First-principles data

hydrogen–nickel neutral-atom pair in isolation, lowest state found, referenced to the free atoms / scalar-relativistic ωB97M-V (remark: not checked against measurements) / V(r = 0.05 Å): 5570.8 eV / V(r = 0.07 Å): 3514.6 eV / V(r = 0.1 Å): 2074.1 eV / V(r = 0.125 Å): 1459.7 eV / V(r = 0.15 Å): 1078.2 eV / V(r = 0.2 Å): 636.6 eV
an isolated pair of neutral Ga and Pt atoms, lowest electronic state found, relative to the separate atoms / scalar-relativistic PBE0 (remark: not checked against measurements; lacks spin-orbit coupling, which matters here) / V(r = 1 Å): 185.0 eV / V(r = 1.1 Å): 116.4 eV / V(r = 1.2 Å): 72.15 eV / V(r = 1.3 Å): 44.09 eV / V(r = 1.4 Å): 26.17 eV / V(r = 1.5 Å): 14.71 eV
gas-phase reaction Al(SiMe3)Cl2 → AlCl2 + SiMe3 / a collision-limit estimate on PBE0-D3(BJ) (remark: not checked against measurements) / log₁₀ of the upper-bound high-pressure-limit rate coefficient in s⁻¹ at 200 °C: -13.5 / log₁₀ of the upper-bound high-pressure-limit rate coefficient in s⁻¹ at 300 °C: -7.9 / log₁₀ of the upper-bound high-pressure-limit rate coefficient in s⁻¹ at 400 °C: -4.0
wurtzite AlN:Si with 6.25% cation-site substitution and 2.08% of cation sites vacant for charge compensation, (0001) thin film under 0% biaxial strain, one quasirandom Al44Si3N48 supercell / PBEsol (remark: not checked against measurements) / clamped static relative permittivity perpendicular to the c axis: 8.45 / static dielectric constant along c at fixed strain: 10.00
perovskite CaTiO3 with 2 Ga substituting for Ti and 1 O vacancy per 8 formula units, most stable configuration found, stress-free, Pm symmetry, pseudocubic setting (a ≤ b ≤ c) / PBEsol (remark: not checked against measurements; the cell is polar, so this may be a frozen ferroelectric's response; includes local shifts around the defects) / ionic polarization P_ion (nominal charges): 3.5 μC/cm²
gas-phase reaction Hf(N(CH3)2)4 → Hf(N(CH3)2)3 + N(CH3)2 / rev-vdW-DF2//PBE0-D3(BJ) (remark: not checked against measurements) / ΔH_298K of reaction: 372.1 kJ/mol
bare α-Al2O3 (0001) substrate, Si atom (in H8NSi3; bonded to 2 H and N, and to 3 O of the surface) of reacted trisilylamine (split into H8NSi3 (on Al and O) and H (on Al)), at a coverage of 0.73/nm² / PBEsol ΔSCF on r²SCAN+rVV10 geometries (remark: not checked against measurements; other products may be lower) / Si 2p3/2 XPS chemical shift vs. the Si atom bonded to 3 H and N in the free SiH3(NSi2H6) molecule: -1.00 eV
GaN (wurtzite), Ca content 4.17% and Nb content 2.08% of cation sites, zero stress, one Ga45Ca2NbN48 special quasirandom structure (SQS), single-domain / LDA (remark: not checked against measurements) / elastic stiffness C11: 336 GPa / elastic stiffness C12: 136 GPa / elastic stiffness C13: 107 GPa / elastic stiffness C33: 359 GPa / elastic stiffness C44: 87 GPa
zinc-blende GeSi in F-43m, interstitial Al, ordered model, charge +1, no free-carrier scattering, 1e20 defects/cm³ / r²SCAN + T-matrix and Boltzmann transport (remark: this method missed its lab check on dopants that give free carriers; the real, disordered material conducts heat much less well) / mean phonon-defect scattering rate at 0.5 THz (force-constant perturbation only): 0.0060 ns⁻¹ / mean phonon-defect scattering rate at 1 THz (force-constant perturbation only): 0.091 ns⁻¹ / mean phonon-defect scattering rate at 1.5 THz (force-constant perturbation only): 0.52 ns⁻¹ / mean phonon-defect scattering rate at 2 THz (force-constant perturbation only): 3.0 ns⁻¹ / mean phonon-defect scattering rate at 3 THz (force-constant perturbation only): 39 ns⁻¹ / mean phonon-defect scattering rate at 4 THz (force-constant perturbation only): 43 ns⁻¹
amorphous indium gallium zinc oxide with an atomic ratio of In:Ga:Zn = 1:4:1, O atom (bonded to 3 Ga; to 1 In and 3 Ga without the defect; 3.04 Å from the defect) at interstitial H (charge +1; as a hydroxyl; nearest metals Ga at 2.4 Å, Ga at 2.6 Å, In at 2.6 Å, Ga at 2.8 Å and Ga at 2.9 Å) / HSE06 on r²SCAN geometries (remark: such values missed their lab check; a learned potential made the glass; includes a lasting rearrangement of the glass) / ¹⁷O quadrupole coupling constant (C_Q): 6.28 MHz
hydrogen–selenium neutral-atom pair in isolation, lowest state found, referenced to the free atoms / scalar-relativistic Hartree-Fock (remark: not checked against measurements) / V(r = 0.05 Å): 6615.9 eV / V(r = 0.07 Å): 4148.8 eV / V(r = 0.1 Å): 2436.9 eV / V(r = 0.125 Å): 1703.1 eV / V(r = 0.15 Å): 1242.6 eV / V(r = 0.2 Å): 713.1 eV
clean (110)-oriented RuAl surface, C atom (bonded to 2 F, and to 2 Ru of the surface) of intact adsorbed CF2, at a coverage of 1.00/nm² / r²SCAN ΔSCF on r²SCAN+rVV10 geometries (remark: not checked against measurements; at best metastable, as a reacted form is lower) / C 1s CLS relative to C coordinated to 2 F in an isolated CF2 molecule, with the pre-adsorption surface work function added: -6.72 eV / initial-state (IS) shift of the C 1s core-electron binding energy from that of C attached to 2 F in gaseous CF2, corrected by adding the adsorbate-free surface's work function: -0.96 eV / final-state (FS) term of the C 1s CLS (ref. C bound to 2 F in CF2 gas, adsorbate-free surface WF added): -5.76 eV
Al_Zn with added H near the a-Al2O3/a-InGaZn4O7 interface, distance from interface 1 into the amorphous InGaZn4O7: 0.1 Å / HSE06 (remark: one site in one model; shallow levels aren't counted; the passivant doesn't stay bonded at the defect; its depth differs with its charge) / stable charge state q for any E_F in the a-InGaZn4O7 gap: 2 e
cleavage of adsorbed CHCCCH into 2 surface-bound CHC fragments on the silicon-terminated (011) surface of IrSi (unit cell with b < a < c) / r²SCAN+rVV10//rev-vdW-DF2 (remark: the same calculation in rev-vdW-DF2 missed its lab check; the barrier may be too low, as DFT didn't follow the whole path) / E_a from the adsorbed reactant: 1.82 eV / saddle-point energy with respect to the gaseous reactant: -1.68 eV
In-site-doped InAs (F-43m) with 5.6×10²⁰ Si atoms per cm³ (3.12% of that sublattice), periodically repeated neutral impurity, at the pure host's r2SCAN+rVV10 lattice constants, SOC not included / LAK on r²SCAN geometries (remark: the same calculation in HSE06 missed its lab check) / calculated doping-induced band gap change between the host-like band edges: -0.081 eV
detachment of NO from surface-bound Ni(NO), with both NO and Ni staying adsorbed, on Ni/Si-terminated NiSi(111) / rev-vdW-DF2 (remark: this method puts whole depositions too far uphill) / ΔE of reaction with adsorbates at infinite separation: -0.72 eV